formula & symmetry & system & functional & electron affinity (EA) [eV] \\
\hline
TiCuTlTe3 & P2_1/m & (010) facet, 7.8 Å film & hybrid DFT (HSE06) & 3.98 \\
ordered In0.6Ga0.4P0.4As0.6 & Cm & (010) facet, 4.1 Å film & DFT (PBEsol) & 3.66 \\
YTaN2O & Pmc21 & (010) surface, 18.4 Å film & HISS+SOC & 2.35 \\
Sr2NbN3 & C2/c & (001) surface, 12.5 Å film & TASK & 0.73 \\